Simulation summary

* YSb4Te7 (P-3m1, #164): r2SCAN+rVV10 DOS within ~0.4 eV of EF 0.387 states/eV per atom
* MgPt6Bi (P4/mmm, #123): HISS DOS within ~0.4 eV of EF 0.396 states/eV per atom